Compound; Space group; System; Functional; Result
Bi3 In3 Se5 Te1; Cm; -; DFT (PBEsol); formation energy -0.31 eV per atom
Ir2Si; Pnma; (010) surface, 4.0 Å film; HSE06 hybrid DFT; computed band gap 0.00 eV
Ca1 Sn2 Te3(10-10) surface; P-3m1; film thickness 15.4 Å; DFT-LDA; computed smallest direct gap 0.722 eV
Sb3 Ti5; I4/mcm; -; r2SCAN+rVV10; density of states within about 0.4 eV of the Fermi level 0.905 states/eV per atom